[LDA (VWN)] HfTi₃Si₄ (Pmmm), -3% uniaxial strain along [100]: D(E) averaged from about 0.2 eV below to about 0.2 eV above EF = 0.591 states/eV per atom
[DFT (PBEsol)] Rb₂Sc₂Bi₂Se (I4/mmm): D(E) averaged from about 0.2 eV below to about 0.2 eV above EF = 0.280 states/eV per atom
[DFT (PBEsol)] Ir₇Ni₂ (P3̄1m): D(E) averaged from about 0.2 eV below to about 0.2 eV above EF = 1.240 states/eV per atom, VRH shear modulus G = 190.5 GPa, Hill-averaged Young's modulus = 483.8 GPa, elastic stiffness c11 = 641.0 GPa, elastic stiffness c12 = 232.8 GPa, elastic stiffness c13 = 186.2 GPa
[BLYP] YCoIn₅ (P4/mmm), +0.8% uniaxial strain along [001]: D(E) averaged from about 0.2 eV below to about 0.2 eV above EF = 0.453 states/eV per atom, energy difference ΔE with respect to the unstrained lattice = 0.294 meV atom⁻¹, tension-positive uniaxial stress = 0.450 GPa
[TM] Nb₂MoSe₄Te₂ (P3m1): D(E) averaged from about 0.2 eV below to about 0.2 eV above EF = 0.800 states/eV per atom
[DFT (PBEsol)] tetragonal molybdenum monoboride, -3% uniaxial strain along [001]: D(E) averaged from about 0.2 eV below to about 0.2 eV above EF = 0.327 states/eV per atom, energy difference ΔE with respect to the unstrained lattice = 14.86 meV atom⁻¹, tension-positive uniaxial stress = -15.74 GPa
[DFT (PBEsol)] iron tetraboride (FeB₄) (Pnnm), -1.5% biaxial strain in the (001) plane: D(E) averaged from about 0.2 eV below to about 0.2 eV above EF = 0.344 states/eV per atom, energy difference ΔE with respect to the unstrained lattice = 6.575 meV atom⁻¹, average in-plane stress (tensile positive) = -10.31 GPa
[DFT-LDA] Y6Al2CN (P4/mmm): D(E) averaged from about 0.2 eV below to about 0.2 eV above EF = 0.325 states/eV per atom